{"formula": "Hf4AlGa", "sg": "No. 124", "xc": "PET-MAD-S 1.6 (machine-learned potential)", "G_Hill [GPa]": 56.06, "polycrystalline Young's modulus (Hill) [GPa]": 140.2, "ω_max(Γ) of the simulation cell [cm-1]": 387.8, "total energy with respect to the I422-ordered phase [meV atom⁻¹]": 4.634}
{"formula": "HfZrGe2S8", "sg": "No. 89", "xc": "PET-MAD-S 1.6 (machine-learned potential)", "G_Hill [GPa]": 44.34, "polycrystalline Young's modulus (Hill) [GPa]": 116.3, "elastic stiffness c11 [GPa]": 161.8, "elastic stiffness c12 [GPa]": 88.44, "elastic stiffness c13 [GPa]": 61.36, "elastic stiffness c33 [GPa]": 180.7}
{"formula": "Nb4BPO2", "sg": "P-3m1", "xc": "SevenNet-l3i5 (machine-learned potential)", "G_Hill [GPa]": 68.53, "polycrystalline Young's modulus (Hill) [GPa]": 187.7, "elastic stiffness c11 [GPa]": 310.1, "elastic stiffness c12 [GPa]": 202.0, "elastic stiffness c13 [GPa]": 186.1, "elastic stiffness c33 [GPa]": 393.4}
{"formula": "ScInN2", "sg": "No. 166", "xc": "PET-OMat-S (machine-learned potential)", "G_Hill [GPa]": 94.54, "polycrystalline Young's modulus (Hill) [GPa]": 240.6, "elastic stiffness c11 [GPa]": 342.4, "elastic stiffness c12 [GPa]": 107.1, "elastic stiffness c13 [GPa]": 92.28, "elastic stiffness c33 [GPa]": 319.9}